alpha-quartz SiO2 [P3221], B on Si's site next to Mg on Si's site, charge -2, spin 1/2, about C1 symmetry, nucleus: O with 1 B at 1.46 Å and 1 Si at 1.59 Å, 2.31 Å from the atom with the most spin / HSE06 / ¹⁷O isotropic hyperfine coupling constant -3.80 MHz / anisotropic ¹⁷O hyperfine coupling constant b (A∥ = a + 2b) -9.92 MHz / ¹⁷O quadrupole coupling constant -5.88 MHz / EFG asymmetry (V_xx − V_yy)/V_zz 0.39 / local spin population from Voronoi analysis 0.052 electrons / l = 0 projected spin population in the atom's PAW sphere 0.001 electrons
monoclinic HfO2 [P21/c], Fe on Hf's site, charge -1, spin 5/2, about C1 symmetry, nucleus: O with 1 Fe at 1.97 Å and 2 Hf at 2.05 to 2.11 Å, 1.97 Å from the atom with the most spin / PBEsol on HSE06 geometries / ¹⁷O isotropic hyperfine coupling constant -12.8 MHz / anisotropic ¹⁷O hyperfine coupling constant b (A∥ = a + 2b) -2.15 MHz / ¹⁷O quadrupole coupling constant -1.91 MHz / local spin population from Voronoi analysis 0.177 electrons